First-principles data

harmonic transition-state theory on optB88-vdW//rev-vdW-DF2 predicts that the reaction N2H4* → 2 NH2* on Ru(0001) precovered with 2.9 CH2CHCH2 per nm² (1.02 nm² cell) (remark: the same calculation in rev-vdW-DF2 missed its lab check on clean surfaces' barriers; any barrier to entering the layer is left out) has a common logarithm of the reaction probability per surface collision from the gas phase at 300 °C, layer blocking not included of 0.0.

harmonic transition-state theory on r²SCAN+rVV10//rev-vdW-DF2 gives the reaction CH3CH2I* → CH3CHI* + H* on Mo(110) precovered with 1.8 CH2CHCHCH2 per nm² (1.12 nm² cell) (remark: the same calculation in rev-vdW-DF2 missed its lab check on clean surfaces' barriers; the layer has a lower arrangement that the search missed; any barrier to entering the layer is left out; only an estimate, as no saddle converged; may be too fast, as any rise to the separated fragments isn't counted; a reactant or product has no intact minimum; further bonds break past the saddle) a common logarithm of the reaction probability per surface collision from the gas phase at 300 °C, layer blocking not included of 0.0.